Simulation summary

When V14MoAl [P4/mmm] is calculated with r2SCAN, the mean V Bader volume is 13.0 Å³, the mean Mo Bader volume is 18.8 Å³ and the mean Al Bader volume is 15.4 Å³. We ran r2SCAN on Ba3Au2Sn2 [C2/m] (remark: metallic, and in good metals electrons carry most of the heat) and found that its bulk/shear modulus ratio is 2.34, its longitudinal speed of sound is 2.80 km/s, its transverse speed of sound is 1.46 km/s, its Debye velocity is 1.63 km/s, its Θ_D is 149 K and its κ_min is 0.30 W m-1 K-1.